Calculated properties

r2SCAN+rVV10 gives a cubic nickel monoaluminide (111)/orthorhombic SrGa₂Te₄(010) stack (remark: this method failed a lab check: work of separation) a W_sep of 0.846 J/m².